First-principles data

Compound & Symmetry & Case & Theory & Remark & Valence band maximum below the vacuum level [eV] \\
\hline
AlIn$_{4}$P$_{3}$Sb$_{2}$ & I$\bar{4}$m2, No. 119 & (100) surface plane, film thickness 4.3 Å & DFT-r2SCAN & - & 4.93 \\
Ti$_{2}$TeSe$_{6}$ & C2/m, No. 12 & nanosheet, number of layers: 3 & HSE12 & - & 5.68 \\
lead hexafluorozirconate & Cmme, No. 67 & (110) surface plane, film thickness 12.5 Å & vdW-DF-C09 & - & 8.43 \\
Sn$_{2}$ZrS$_{5}$Se & Cm, No. 8 & nanosheet, 1L & r2SCAN+D3(BJ) & - & 6.48 \\
GaAlS3 & - & neutral S vacancy (next to 2 Al and 1 Ga) in a sheet, 20-atom cell & HSE12s & doubtful & 6.41 \\
ScSeS & P$\bar{1}$, No. 2 & (100) surface plane, film thickness 11.2 Å & DFT-r2SCAN & - & 4.79 \\
PbHfO3 & P21/m & (010) surface, 8.6 Å film & DFT-HSE06 & - & 5.86 \\
silicon monoselenide & Cmc2$_{1}$, No. 36 & nanosheet, number of layers: 2 & rVV10 & - & 4.85 \\
Ca2MnO4 & Pbam & (010) surface, 4.6 Å film & DFT-PBEsol & - & 3.83 \\
AlBiO$_{3}$ & - & (100) slab, thickness ≈ 8 Å, indices referred to the ordered cell, La substituted for the outermost Bi & DFT-HSE06 & - & 6.28 \\
Bi$_{2}$AgO$_{3}$F & P2$_{1}$/m, No. 11 & (010) surface plane, film thickness 5.3 Å & HSEsol+SOC & - & 6.10 \\
Tl$_{2}$TeCl$_{2}$Br$_{4}$ & C2/m, No. 12 & (110) surface plane, film thickness 11.9 Å & mTASK & - & 6.64 \\
Ag2GeTe3 & Cmc21 & (110) surface, 19.8 Å film & DFT-r2SCAN & - & 5.13 \\
CdPbOCl$_{2}$ & P2$_{1}$/c, No. 14 & (001) surface plane, film thickness 8.9 Å & DFT-r2SCAN & - & 6.69 \\
Bi$_{2}$MgSr$_{2}$ & Cmc2$_{1}$, No. 36 & (110) surface plane, film thickness 14.1 Å & DFT-HSE06 & - & 3.25 \\
InTe & R-3m & sheet, 1 layer & r2SCAN+D3(BJ) & - & 5.64 \\
Al$_{2}$In$_{3}$P$_{4}$Sb & R3m, No. 160 & (11$\bar{2}$0) surface plane, film thickness 4.1 Å & DFT (LDA) & - & 5.69 \\
CuGdO$_{2}$ & R$\bar{3}$m, No. 166 & (11$\bar{2}$0) surface plane, film thickness 3.6 Å & HISS & - & 5.69 \\
lanthanum yttrium sulfide & P2$_{1}$/m, No. 11 & (100) surface plane, film thickness 15.6 Å & DFT-PBEsol & - & 5.51 \\
Hg$_{2}$NaRbBr$_{6}$ & R$\bar{3}$, No. 148 & (11$\bar{2}$0) surface plane, film thickness 3.6 Å & DFT-PBEsol & doubtful: the cells may differ in a second way, such as a distortion that only some of them made, so their differences needn't come from the stated change & 6.46 \\
KHBr$_{2}$ & I4/mcm, No. 140 & (100) surface plane, film thickness 14.5 Å & DFT (LDA) & - & 6.94 \\
Ga2SeS & R3m & sheet, 1 layer & PBE0@PBE & doubtful & 6.73 \\
silver indium selenide & R3m, No. 160 & (11$\bar{2}$0) surface plane, film thickness 8.6 Å & HSE03 & doubtful: this k-mesh is coarse for a metal & 5.94 \\
Na$_{4}$KI$_{5}$ & I4/mmm, No. 139 & (110) surface plane, film thickness 9.8 Å & DFT-r2SCAN & - & 6.11 \\
RbSrCl3 & Pnma & (100) surface, 7.9 Å film & rev-vdW-DF2 & - & 6.92 \\
KFrCl$_{2}$ & R$\bar{3}$m, No. 166 & (11$\bar{2}$0) surface plane, film thickness 7.0 Å & HSE12s+SOC & - & 6.27 \\
In$_{2}$ScYN$_{4}$ & P4mm, No. 99 & (110) surface plane, film thickness 7.0 Å & DFT-PBEsol & - & 3.93 \\
Cd$_{3}$MgSSe$_{3}$ & Cm, No. 8 & (010) surface plane, film thickness 6.4 Å & TASK & - & 6.18 \\
aluminum niobate & C2/c, No. 15 & (010) surface plane, film thickness 5.0 Å & r2SCAN+rVV10 & - & 7.09 \\
Na2CrO4 & I-42m & (100) surface, 5.5 Å film & WC & - & 6.10 \\
TiSnPt2Se8 & Cm & sheet, 3 layers & HSE06+D3 & doubtful: the reference from which the result counts may be unsound & 5.82 \\
InAlPSb & R3m & (11-20) surface, 6.3 Å film & r2SCAN+rVV10 & - & 5.21 \\